DFT results

GdPd2P2(100) slab (#139), 4.1 Å film; DFT-PBE; avg. NN distance r_NN: 2.480 Å; film thickness (nucleus to nucleus): 2.058 Å; shortest interatomic distance d_min: 2.318 Å
3R-MoS2 (R3m), sheet, 2 layers; non-SCC DFTB+LJ (tight binding); electron band mass: 0.60 m₀
LuOs2Si2(100) slab (#139), 8.2 Å film; DFT-PBE; average DOS within approximately ±0.2 eV of the Fermi level: 0.843 states/eV per atom
TiGeO4 (P-421m), neutral Ge vacancy, 24-atom cell, from the pure elements; DFT-PBEsol (remark: doubtful: it includes the strain energy of another functional's geometry); E_f: 10.25 eV